CsCuBr2 (Cmcm) was studied in HSE06, on r2SCAN's cells, where its dE_g/dP (HSE06) equals 126.8 meV per GPa.
Within HSE06, on r2SCAN's cells, strontium nitride iodide (R-3m, #166) is found to have a dE_g/dP (HSE06) of 91.9 meV per GPa.